Compound, Space group, Functional, ΔHf [eV atom⁻¹]
tetragonal LaPd2GeSb, P4/nmm, r2SCAN meta-GGA, -0.96